Calculated properties

compound	system	theory	remark	result
gas-phase dissociative ionization e⁻ + GaMeEt → GaEt⁺ + CH3 + 2 e⁻	-	CCSD(T)//ωB97X-D3(BJ)	not checked against measurements	thermochemical threshold energy at 0 K 8.89 eV
amorphous InGaZnO_x (In/Ga/Zn molar ratio 1/1/4)	Ga atom (bonded to 4 O; 3.19 Å from the defect) at interstitial H (charge -1; as H on metal; nearest metals Zn at 1.6 Å, Zn at 1.7 Å, Zn at 2.9 Å, Ga at 3.2 Å and In at 3.5 Å)	HSE06 on r²SCAN geometries	such values missed their lab check; a learned potential made the glass; usually not the lowest form at this charge; includes a lasting rearrangement of the glass	quadrupole coupling C_Q of ⁷¹Ga 20.4 MHz
Ru	vacancy-mediated vanadium diffusion on the Ru sublattice, path: the lowest for long-range travel	r2SCAN meta-GGA	a rival form or path lies close; the same calculation in PBEsol missed its lab check	migration volume (positive if pressure raises the barrier) 2.1 Å³; slope of the migration barrier with tensile biaxial strain in the (001) plane -69 meV/%; slope of the migration barrier with tensile strain under uniaxial stress along [100] (minimum over orientations) -59 meV/%; slope of the migration barrier with tensile strain under uniaxial stress along [100] (maximum over orientations) 19 meV/%
Pca2₁ Hf₀.₅Zr₀.₅O₂ with 6.25% Ga on cation sites, compensated by vacancies on 1.56% of O sites	epitaxially strained to the (111) plane of the polar phase at 0% biaxial strain, in its own lowest-energy orientation, single Hf₁₅Zr₁₅Ga₂O₆₃ SQS	HSE06 on r²SCAN+rVV10 geometries	not checked against measurements	calculated band gap (counting any defect levels) 5.14 eV
amorphous HfO₂ surface with an OH density of 6.7 nm⁻²	reaction O-H* + Hf(NEtMe)4 → O-Hf(NEtMe)3* + HNEtMe (Hf(NEtMe)4 = tetrakis(ethylmethylamido)hafnium) at a full inhibitor layer of (dimethylamino)trimethylsilane (bound by SiMe3(NMe2) + H* → SiC3H9* + C2H7N; 2.5 per nm²), less one molecule per cell,, supercell area of 1.19 nm²	r²SCAN+rVV10	one patch of a glass that a learned potential made	reacting H-N distance at the transition state 1.45 Å; reacting Hf-O distance at the transition state (shorter of two) 2.16 Å; reacting Hf-O distance at the transition state (longer of two) 3.49 Å; reacting O-H distance at the transition state 1.15 Å; reacting Hf-N distance at the transition state 2.25 Å
amorphous InGaZnO4 of low density (4.75 g/cm³)	metal with a share of the trapped electrons at an O vacancy holding one H (charge -1; with two electrons trapped on metals)	LAK ΔSCF on r²SCAN geometries	not checked against measurements; a learned potential made the glass; without the cell's charged background, about 0.2 eV higher per unit of positive charge; some sites may ionize in a larger cell; some sites aren't minima in HSE06; most sites are probably less stable than at charge +1	core-level Ga 2p binding-energy shift (relative to its element's mean in the defect-free film, mean over 5 sites where that is Ga) -0.69 eV; core-level Ga 2p binding-energy shift (relative to its element's mean in the defect-free film, lowest of 5 sites where that is Ga) -1.06 eV; core-level Ga 2p binding-energy shift (relative to its element's mean in the defect-free film, highest of 5 sites where that is Ga) -0.02 eV
the reaction CH3* → CH2* + H* on Al-terminated θ-CuAl2(001) precovered with 8.2 CH3 per nm²	1.46 nm² cell	rev-vdW-DF2	the surface itself rearranges; the layer rearranges into a higher form than its reference, and a lower one may exist	C-H distance in the transition state (breaking bond) 1.61 Å; magnitude of the transition state's imaginary frequency (rigid slab) 1219 cm-1; net Bader charge on the adsorbate in the transition state -1.27 e; zero-point correction to the forward barrier -0.20 eV
amorphous In-Ga-O with In:Ga = 1:5	O atom (bonded to 1 In and 2 Ga; 2.67 Å from the defect) at an O vacancy (charge 0; the missing O was bonded to 4 Ga; nearest metals Ga at 1.3 Å, Ga at 1.6 Å, Ga at 2.3 Å, Ga at 2.3 Å and Ga at 3.4 Å)	r2SCAN meta-GGA	not checked against measurements; a learned potential made the glass; with the core hole its sign may differ	initial-state O 1s binding-energy shift (relative to its element's mean in the defect-free film) -0.47 eV; initial-state O 1s binding-energy shift (relative to the same atom without the defect) 0.24 eV
Si₀.₅Ge₀.₅(100)-(2×1) with one H per dimer atom	etch step (*Ge)2(*GeH)SiH + Cl2(g) → (*Ge)2SiHCl + *GeHCl (Cl2 breaking the Si-Ge dimer bond), Si site with initial d(Si–H) = 1.49 Å and d(Si–Ge) = 2.38, 2.39, 2.44 Å, 1.22 nm² supercell	HSE06-D3(BJ)//r²SCAN+rVV10	not checked against measurements; one random arrangement of the alloy	adsorption energy before reaction (negative if bound) -0.24 eV; reaction energy (from the separated reactants to the product) -3.20 eV; reaction energy (from the separated reactants to the product, at the best site found) -3.37 eV
the gas-phase dissociation ZrH2Cl2⁻ → ZrHCl2 + H⁻	-	ωB97M-V//ωB97X-D3(BJ)	not checked against measurements	dissociation energy at 0 K 3.67 eV
amorphous Al₂O₃ surface with an OH density of 7.2 nm⁻²	reaction O-H* + Hf(OtBu)4 → O-Hf(OtBu)3* + tBuOH (Hf(OtBu)4 = tetrakis(tert-butoxo)hafnium), supercell area of 2.22 nm²	rev-vdW-DF2//r²SCAN+rVV10	r2SCAN+rVV10 missed its lab check on barriers; an approximate top, which may be no true saddle; one patch of a glass that a learned potential made; other bonds change too; the slab has a lower form	transition-state energy (relative to the separated reactants) -1.50 eV
S vacancy filled by CH₃ in a freestanding 2H-WS₂ monolayer	-	HSE06 hybrid DFT	the same atoms are lower as another defect; such sites, shapes and spins missed their lab check	net spin moment (charge +1) 0.0 μB; net spin moment (charge 0) 1 μB; net spin moment (charge -1) 0.0 μB